r2SCAN with semicore states predicts that an O atom (bonded to 1 In and 2 Zn at 1.87 to 2.06 Å) in InGaZnO<sub>4</sub> with an amorphous structure (defect-free, melt-quenched sample 8) (remark: such values missed their lab check; a learned potential made the glass) has a quadrupole coupling C_Q of ¹⁷O of 5.09 MHz.